{"compound": "MgTiCu2 intermetallic", "space_group": "Fm-3m", "method": "PBEsol", "D(E) averaged from about 0.2 eV below to about 0.2 eV above EF [states/eV per atom]": 0.573, "mean magnitude of the group velocity on the Fermi surface [10⁵ m/s]": 3.845, "Hill-averaged shear modulus GH [GPa]": 57.57, "modulus of elasticity (Hill average) [GPa]": 147.7, "single-crystal elastic constant C11 [GPa]": 155.4, "single-crystal elastic constant C12 [GPa]": 92.44}
{"compound": "ordered Mg0.25Zn1.75Si", "space_group": "P-43m", "method": "BEEF-vdW", "highest phonon frequency at q = 0 for the cell used in the calculation [cm^-1]": 327.5, "mixing enthalpy with respect to Fm-3m Mg2Si and Fm-3m Zn2Si [meV atom⁻¹]": 1.145}
{"compound": "I4Br3F", "space_group": "Imm2", "method": "TPSS", "calculated Eg [eV]": 1.33}
{"compound": "lanthanum scandium indium telluride LaSc2In3Te6", "space_group": "Cm", "method": "LDA", "calculated Eg [eV]": 0.00}
{"compound": "cesium lithium gold bromide CsLi2Au3Br6", "space_group": "C2/m", "method": "r2SCAN", "enthalpy of formation [eV/atom]": -1.02}
{"compound": "zinc tin phosphide ZnSnP2", "space_group": "P-4m2", "system": "P = 4 GPa", "experiment": "ZnSnP2 (chalcopyrite, I-42d) at ambient pressure: band gap = 1.45 eV", "method": "LDA", "calculated Eg^dir [eV]": 0.746}
{"compound": "cadmium vanadium oxide CdVO3", "space_group": "Cmcm", "method": "r2SCAN", "maximum local spin moment [Bohr magnetons]": 0.789}
{"compound": "YScO3", "space_group": "R3c", "method": "r2SCAN", "single-crystal elastic constant C33 [GPa]": 191.6, "single-crystal elastic constant C44 [GPa]": 79.69, "ν (Hill average)": 0.288, "speed of sound (longitudinal, polycrystalline) [km/s]": 7.468, "vt (polycrystal) [km/s]": 4.073, "elastic Debye temperature θD [K]": 576.5}
{"compound": "Al3PAs2", "space_group": "P3m1", "system": "P = 3 GPa", "method": "LDA", "calculated Eg^dir [eV]": 2.334}
{"compound": "Cu2GeS3", "space_group": "Cmc21", "method": "r2SCAN", "conduction-band effective mass [m_e]": 0.15}
{"compound": "TiSi3C4", "space_group": "P3m1", "method": "rSCAN", "directional harmonic mean hole mass ⟨1/mh*⟩⁻¹ [m_e]": 0.704}
{"compound": "barium lanthanum oxide Ba3LaO4", "space_group": "C2/m", "system": "-4.5% (001) biaxial strain", "method": "HSE06", "D(E) averaged from about 0.2 eV below to about 0.2 eV above EF [states/eV per atom]": 0.214, "total energy per atom referenced to zero strain [meV atom⁻¹]": 44.26, "average of the two in-plane principal stresses (tension taken as positive) [GPa]": -8.458}
{"compound": "Ta3B2S", "space_group": "P63/mmc", "method": "HSE06", "calculated Eg [eV]": 0.00}
{"compound": "CuAgSe4O10", "space_group": "P-1", "method": "vdW-DF2", "maximum local spin moment [Bohr magnetons]": 0.000}
{"compound": "IrO2", "space_group": "P42/mnm", "system": "-3% uniaxial strain along [001]", "experiment": "unstrained IrO2 (rutile, P42/mnm): band gap = 0 eV (metallic, no gap)", "method": "PBEsol", "calculated Eg [eV]": 0.00}
{"compound": "copper silver nickel oxide CuAg2Ni3O6", "space_group": "C2/m", "method": "LDA", "D(E) averaged from about 0.4 eV below to about 0.4 eV above EF [states/eV per atom]": 0.561, "spin polarization near EF [%]": 24.50, "maximum local spin moment [Bohr magnetons]": 0.595}